Computed values

We ran r²SCAN on cubic ZnBe4Ni (F-43m, cubic) and found that its ρph(300 K) along the best-conducting direction (r2SCAN) is 10.47 μΩ·cm, its ρ_max/ρ_min over crystal directions in r2SCAN is 1.00, its phonon-limited electrical resistivity at 77 K from the Ziman formula is 0.73 μΩ·cm, its temperature coefficient of resistivity (TCR) due to electron-phonon scattering at 300 K, calculated with r2SCAN is 0.470 % per K, its r2SCAN Drude scattering time τ at 300 K is 29.8 fs and its ħω_p (r²SCAN) is 3.96 eV.

We ran r²SCAN on orthorhombic Al8Sc3Ge (Pmmm, orthorhombic) and found that its ρph(300 K) along the best-conducting direction (r2SCAN) is 11.20 μΩ·cm, its ρ_max/ρ_min over crystal directions in r2SCAN is 1.19, its phonon-limited resistivity at 77 K from the Ziman formula (r2SCAN) is 1.27 μΩ·cm, its temperature coefficient of resistivity (TCR) due to electron-phonon scattering at 300 K, calculated with r2SCAN is 0.393 % per K, its r2SCAN Drude scattering time τ at 300 K is 14.5 fs and its ħω_p (r²SCAN) is 5.24 eV.